DFT results

Q: What does r²SCAN give for Y3InTe2 (Immm) (remark: metallic, and in good metals electrons carry most of the heat)?
A: The Debye mean of the sound speeds is 2.51 km/s, the highest sound speed in any direction is 5.01 km/s, the lowest sound speed in any direction is 1.63 km/s, the acoustic impedance of a polycrystal is 24.5 MRayl and the least lattice thermal conductivity at 300 K by Cahill's model is 0.49 W/(m K).

Task: estimate the r²SCAN result for Sc5O5N (Cm).
Answer: volume 11.7 Å³/atom

Task: estimate the strained cells' levels (r2SCAN, without spin-orbit coupling) result for MgCd4Se5 (I-4).
Answer: electrons' deformation potential 3.8 eV

Q: What does Boltzmann equation in the hybrid HSE06 give for CuGaSnS4 (I-4)?
A: The share of the lattice thermal conductivity that is tunnelling between modes at 300 K by the Boltzmann equation in HSE06 is 1.00 %, the ratio of the best direction's lattice thermal conductivity to the worst's at 300 K by the Boltzmann equation in HSE06 is 1.39, the lattice thermal conductivity in its worst direction at 300 K by the Boltzmann equation in HSE06 is 8.50 W/(m K), the mean width of the phonons, as a share of their frequency, at 300 K by the Boltzmann equation in HSE06 is 1.70 % and the mean lattice thermal conductivity in HSE06 at 300 K is 9.61 W/(m K).

Q: What does HSE give for HfSnO4 (Cmmm)?
A: The magnetic moment is 0.00 μB/atom.

Task: estimate the r²SCAN result for 4H-SiC.
Answer: magnetic moment 0.00 μB/atom

Q: What does Ziman's formula (on r2SCAN's electron-phonon coupling, with PBEsol's spin-orbit correction) give for Sc2HfN3 (Immm) (spin-orbit: if heavy)?
A: The rise of the phonon-limited resistivity with temperature at 300 K in r2SCAN, with any correction for spin-orbit coupling is 0.513 % per K.

Q: What does r²SCAN give for Pd2InTe (P21/c)?
A: The shear modulus is 26 GPa and the Young's modulus is 71 GPa.

Q: What does r2SCAN+U give for Mn2Ti3O8 (C2/m) (remark: without LO-TO splitting)?
A: The highest zone-center phonon is 691 cm-1.

Task: estimate the r2SCAN+U result for CaV4O9 (P4/n).
Answer: shear modulus 47 GPa and Young's modulus 113 GPa

Q: What does r²SCAN give for Li3Mg8Ag (C2/m)?
A: The magnetic moment is 0.00 μB/atom.

Task: estimate the r2SCAN+U result for Ni5ZrO4(BO3)2 (Pnma).
Answer: shear modulus 78 GPa and Young's modulus 205 GPa